Calculated properties

HSE06 run on HfZr2Se3Te3, Br substituting for Te (site 3 of 3) in a sheet, 1 in 9 finished: vacuum work function = 4.79 eV
HSE06 run on InCrO3 (space group Pnma), (100) surface, 10.7 Å film (remark: not the ground state) finished: CBM depth below vacuum = 4.10 eV